Calculated properties

We ran PBEsol on HSE06 geometries on a Zn–C defect pair (Zn$_{Si}$–C$_{i}$) in diamond cubic Si (Fd$\bar{3}$m, No. 227) (charge -1, spin 1/2, about C2v symmetry, nucleus: Si with 1 Zn at 2.29 Å and 3 Si at 2.32 to 2.33 Å, 3.5 Å from the atom with the most spin, mean of 2 alike) (remark: a lower, rearranged state exists) and found that its spin density integrated over the atom's Voronoi cell is 0.039 electrons.
We ran HSE06 (partly with r2SCAN force constants) + T-matrix and Boltzmann transport on a Na dopant on a Si site (NaSi) in 4H-SiC (P6$_{3}$mc, No. 186) (polytype 4H, quasicubic silicon site, charge-neutral with 3 unpaired electrons, 1×10^20 defects per cm³, RTA solution at 300 K) (remark: the same calculation in r2SCAN missed its lab check; leaves out scattering by the defect's spin or reorientation; the change in the bonds probably reaches beyond the atoms calculated; from a small supercell, whose images affect the defect strongly) and found that its phonon frequency at 50% cumulative lattice thermal conductivity is 2.6 THz and its phonon mean free path Λ corresponding to a normalized cumulative thermal conductivity of 50% is 1600 nm.
We ran optB88-vdW//r2SCAN+rVV10 on HfI4 adsorbed on a full inhibitor layer of pyridine (bound by pyridine → C5H4N* + ½ H2; 4.7 per nm²) on clean tungsten (110) surface (1.48 nm² supercell) (remark: not checked against measurements) and found that its energy of molecular adsorption, with negative values meaning bound is -0.62 eV.
When gaseous ZnMe(OtBu) (name: (tert-butoxo)(methyl)zinc) is calculated with r2SCAN-D4//ωB97X-D3(BJ) (remark: not checked against measurements; the ion is at best metastable), the adiabatic EA is -0.11 eV and the vertical photodetachment energy of the anion is 0.96 eV.
We ran B2GP-PLYP-D3(BJ)//ωB97X-D3(BJ) on e + In(O)H → O + InH+ + 2e (dissociative ionization, gas phase) (remark: not checked against measurements) and found that its thermodynamic energy threshold E$_{thr}$ at 0 K is 11.38 eV.
We ran r2SCAN+rVV10 on o-ZrO$_{2}$ (Pca2₁, polar) with 1.56% of O sites vacant and uncompensated (Zr$_{32}$O$_{63}$ supercell, zero stress) (remark: not checked against measurements) and found that its ε$_{r}$^S (static, mean) is 25.0, its direction-averaged optical permittivity is 5.28, its low-frequency dielectric constant along [100], the long axis, at constant strain is 21.6, its κ along b (static, fixed strain) is 26.8 and its ε$_{cc}$(0) at fixed strain, c being the polar axis is 26.8.
We ran PBEsol ΔSCF on HSE06 geometries on an As atom (bonded to 1 Al at 2.44 Å, 1 As at 2.49 Å, 1 Ga at 2.59 Å and 1 In at 2.70 Å; 4.8 Å from the defect's centre; 1.1 Å into the In0.5Ga0.5As from the interface) at a regular As-As bond with added H (charge +1; 1.4 Å into the In0.5Ga0.5As from the interface) in a stack of Al$_{2}$O$_{3}$/As-terminated In$_{0.5}$Ga$_{0.5}$As(001) (remark: atoms' shifts narrowly missed their lab check; one small model of the interface; the alloy is an ordered stand-in) and found that its shift in the arsenic 3d core-electron binding energy from its mean inside the pristine In$_{0.5}$Ga$_{0.5}$As is 0.41 eV, its initial-state component of the As 3d binding-energy shift, referenced to the average peak position inside the pristine In$_{0.5}$Ga$_{0.5}$As is 0.32 eV and its As 3d core-level shift due to final-state screening, measured from the interior average of the In$_{0.5}$Ga$_{0.5}$As with the defect absent is 0.09 eV.
When surface decomposition of SiIOH* to SiOH* + I* on the Si termination of tetragonal-phase MoSi$_{2}$(112) is calculated with harmonic transition-state theory on optB88-vdW//rev-vdW-DF2 (remark: the same calculation in rev-vdW-DF2 missed its lab check on barriers), the lg(k$_{fwd}$/s⁻¹) at 200 °C is 11.3, the lg(k$_{fwd}$/s⁻¹) at 300 °C is 11.5 and the lg(k$_{fwd}$/s⁻¹) at 400 °C is 11.7.
When an isolated pair of neutral Na and As atoms (lowest electronic state found, relative to the separate atoms) is calculated with scalar-relativistic CCSD(T) (remark: not checked against measurements), the interaction potential at an internuclear distance of 1.8 Å is 3.200 eV, the interaction potential at an internuclear distance of 2 Å is 1.113 eV, the interaction potential at an internuclear distance of 2.2 Å is -0.219 eV and the interaction potential at an internuclear distance of 2.4 Å is -0.860 eV.
We ran ωB97M-V//ωB97X-D3(BJ) on the loss of H⁻ from CoH(CO)$_{3}$ on gas-phase electron attachment to leave neutral Co(CO)$_{3}$ (remark: not checked against measurements; unsure, as CCSD(T) disagrees; the double hybrid and the other functionals disagree) and found that its thermodynamic energy threshold E$_{thr}$ at 0 K is 1.46 eV.
We ran r2SCAN on wurtzite Al0.67Sc0.33N with La on 16.7% of the cation sites ((0001) film at +1% biaxial strain, one quasi-random Al24Sc16La8N48 cell) (remark: the same calculation in r2SCAN+rVV10 missed its lab check) and found that its ε$_{∞}$ perpendicular to c is 5.79 and its ε$_{∞}$,∥ is 5.93.
When the reaction CH3CHNCH3* → CH3CNCH3* + H* on Ru(10-11) is calculated with harmonic transition-state theory on RPBE//rev-vdW-DF2, the lg(k$_{fwd}$/s⁻¹) at 200 °C is 13.0, the lg(k$_{fwd}$/s⁻¹) at 300 °C is 13.1, the lg(k$_{fwd}$/s⁻¹) at 400 °C is 13.1, the log10 k$_{b}$ (s⁻¹ per site, unit coverages) at 300 °C is 6.0 and the log10 of the reaction probability per gas-surface collision at 300 °C is 0.0.
We ran LDA on Hf$_{0.5}$Zr$_{0.5}$O$_{2}$ (polar orthorhombic Pca2₁) doped with Ca on 3.12% of the cation sublattice and charge-balanced by vacancies on 1.56% of O sites (epitaxially strained to the (001) plane of the polar phase at 0% biaxial strain, in its own lowest-energy orientation, single Zr$_{16}$Hf$_{15}$CaO$_{63}$ SQS) (remark: not checked against measurements) and found that its energy relative to the polar o-phase (Pca2_1) film is 0.0 meV per formula unit.
We ran a collision-limit estimate on CCSD(T)//PBE0-D3(BJ) on the gas-phase reaction HfBr(NMe2)3 → Hf(NMe2)3 + Br (remark: not checked against measurements) and found that its common logarithm of an upper bound on the high-pressure-limit rate constant in s⁻¹ at 200 °C is -36.4, its common logarithm of an upper bound on the high-pressure-limit rate constant in s⁻¹ at 300 °C is -27.0 and its common logarithm of an upper bound on the high-pressure-limit rate constant in s⁻¹ at 400 °C is -20.5.
We ran r2SCAN on an O atom (bonded to 1 In, 1 Ga and 2 Zn; 2.68 Å from the defect) at an O vacancy (charge +2; the missing O was bonded to 1 In, 2 Ga and 1 Zn; nearest metals Ga at 1.9 Å, Ga at 2.0 Å, Zn at 2.1 Å, In at 2.5 Å and Zn at 3.7 Å) in amorphous InGaZnO4 of low density (5.24 g/cm³) (remark: such values missed their lab check; a learned potential made the glass; includes a lasting rearrangement of the glass) and found that its ¹⁷O quadrupole coupling C_Q (eQV_zz/h) is -2.37 MHz and its EFG asymmetry parameter η is 0.89.
When rutile TiO$_{2}$ with 2 Ti replaced by In and 1 oxygen vacancy in a supercell of 12 formula units (zero-stress geometry in Pm, lowest-energy atomic arrangement found, directions of the perfect rutile cell, taking a ≤ b) is calculated with PBEsol (remark: not checked against measurements; the rutile cell can't hold a distortion that may lower it; the cell is polar, so this may be a frozen ferroelectric's response; undoped rutile TiO2 comes out much too soft; includes local shifts around the defects), the ionic polarisation using formal charges is 8.8 μC cm⁻².
When the gas-phase reaction Sn(NMe2)3 → Sn(NMe2)2 + NMe2 is calculated with a collision-limit estimate on PBE0-D3(BJ) (remark: not checked against measurements), the common logarithm of an upper bound on the high-pressure-limit rate constant in s⁻¹ at 200 °C is 10.1, the common logarithm of an upper bound on the high-pressure-limit rate constant in s⁻¹ at 300 °C is 11.7 and the common logarithm of an upper bound on the high-pressure-limit rate constant in s⁻¹ at 400 °C is 12.8.
We ran transition-state theory on HSE06-D3(BJ)//r2SCAN+rVV10 on the reaction MoF6 → MoF5* + F* at a full inhibitor layer of acetic acid (bound by AcOH + OH* → C2H3O2* + H2O; 3.4 per nm²), less one molecule per cell, on amorphous SiO2 with 4.1 OH per nm² (1.45 nm² cell, gas at 10 Pa) (remark: not checked against measurements; an unconfirmed saddle; one patch of a glass that a learned potential made; the product can fall back, so it assumes a further step that takes 1 s; the slab has a lower form; with estimated vibrations) and found that its log10 of the net rate per site in s⁻¹ at 250 °C, for this reaction in the absence of competing ones is -12.6, its log10 of the net rate per site in s⁻¹ at 400 °C, for this reaction in the absence of competing ones is -12.7 and its log10 of the net rate per site in s⁻¹ at 550 °C, for this reaction in the absence of competing ones is -12.8.
When S substituting for Si at the metastable form of the coincidence interface of C54 TiSi2(001) with N-terminated wurtzite AlN(000-1) (one solute per 0.79 nm² of interface, 4:9 surface-cell match, rotation angle 0.1°, AlN under 2.5% and 1.9% in-plane strain, a shortest, c longest) is calculated with PBEsol (remark: the same calculation in r2SCAN missed its lab check; an idealized interface, with no sites tried inside the AlN; the clean interface may be only metastable; the conductor would break within itself first; includes a transfer of charge that parted faces wouldn't have), the ΔW$_{sep}$ per solute atom (Rice-Wang), solute on the AlN fracture surface, negative for embrittlement is -0.51 eV.
We ran r2SCAN+rVV10 on HfO$_{2}$ in space group Pca2₁ (No. 29) ((111)-oriented film, -3% biaxial strain) (remark: not checked against measurements) and found that its a-axis lattice constant is 5.160 Å, its unit-cell parameter b is 4.965 Å and its c is 4.995 Å.
We ran RPBE//rev-vdW-DF2 on BN adsorbate on Al$_{3}$Ti(110), Al-terminated (remark: the same calculation in rev-vdW-DF2 missed its lab check) and found that its formation energy (gas-phase references: BH$_{3}$, NH$_{3}$, H$_{2}$) is -0.41 eV.
When Pb on Si's site in beta-Si3N4 (P63/m) (net spin 0 μB at charge 0 and 1 μB at charge -1) is calculated with DD-r2SCAN (remark: one charge is never the lowest (negative U)), the E(0/-) - E$_{VBM}$ is 4.55 eV and the E$_{CBM}$ - E(0/-) is 2.40 eV.
When Al2Ti (Cmmm) ((100) top surface, current in that plane and perpendicular to [001], single crystal with fully diffuse surfaces, with the a axis shorter than b) is calculated with r2SCAN + a Boltzmann size-effect model (remark: not checked against measurements; its bulk resistivity comes from a calculation that missed its lab check), the line resistivity at 295 K (5 nm CD, aspect ratio 1) is 68.2 micro-ohm cm, the line resistivity at 295 K (10 nm CD, aspect ratio 1) is 41.7 micro-ohm cm and the line resistivity at 295 K (20 nm CD, aspect ratio 1) is 28.5 micro-ohm cm.
We ran a collision-limit estimate on PBE0-D3(BJ) on the gas-phase reaction ZnH(OH) → ZnH + OH (remark: not checked against measurements) and found that its common logarithm of an upper bound on the high-pressure-limit rate constant in s⁻¹ at 200 °C is -28.3, its common logarithm of an upper bound on the high-pressure-limit rate constant in s⁻¹ at 300 °C is -20.4 and its common logarithm of an upper bound on the high-pressure-limit rate constant in s⁻¹ at 400 °C is -14.8.